Computed values

Formula & Symmetry & System & Method & Remark & Result \\
\hline
α-quartz SiO$_2$ & P3$_2$21, #154 & N interstitial, charge 0, spin 1/2, about C1 symmetry, nucleus: Si with 4 O at 1.61 to 1.62 Å, 2.74 Å from the atom with the most spin & HSE06 & - & ∫(ρ↑ − ρ↓) dV over the atom's Voronoi cell 0.001 electrons \\
clean Cu(111) surface versus an a-SiO$_2$ surface with 4.1 OH groups per nm² & - & initial uptake of tetrakis(dimethylamido)zirconium after the inhibitor bis(dimethylamino)dimethylsilane (100 Pa; a layer with a one-molecule gap in each cell wherever it stays), partial pressure of the precursor: 10 Pa & transition-state theory on rev-vdW-DF2//r2SCAN+rVV10 (no better than guessing on published processes) & this method missed its lab check on sticking probabilities; first steps on ideal surfaces, not a film's selectivity; one patch of a glass that a learned potential made; the slab has a lower form; this approach missed its lab check on selectivity; uptake on Cu(111) may be too high; uptake on SiO2 may be too high & base-10 logarithm of the uptake rate on Cu(111) relative to SiO$_2$ at 150 °C -0.1; base-10 logarithm of the uptake rate on Cu(111) relative to SiO$_2$ at 250 °C -1.1 \\
polar Pca2₁ phase of ZrO$_2$ with 3.12 cat.% Mg and compensating vacancies on 1.56% of O sites & - & (001)-oriented film at -1% epitaxial strain, biaxial, one Zr$_{31}$MgO$_{63}$ special quasirandom structure, uniform switching through the Pbcm phase, oxygen ions passing through the cation planes & LDA & the same calculation in r2SCAN+rVV10 missed its lab check; real films switch at far lower fields & forward-switching intrinsic E$_c$, from the steepest gradient of the energy–polarization path 14.7 MV/cm; ideal coercive field from the steepest point of the switching energy profile, backward 14.7 MV/cm \\
La_Hf at the 180° domain wall on (010) in polar orthorhombic Hf$_{0.5}$Zr$_{0.5}$O$_2$ (space group Pca2_1) & - & X$_2$^- mode changes sign across the DW, polar layers unshifted (locally Pbca), [001] layered cation ordering, q = -1, site (0, 0, 0) in the nonpolar reference cell, 1 defect/53 Å² of DW & r2SCAN+rVV10 & - & d$_{min}$(La) at the lowest-energy domain-wall site 2.24 Å; Bader charge of La at its most stable site at the domain wall 2.14 e; distance from La to its nearest bonded neighbor in the preferred domain 2.23 Å; AIM charge of La (Bader partitioning) in the domain of lowest energy 2.14 e \\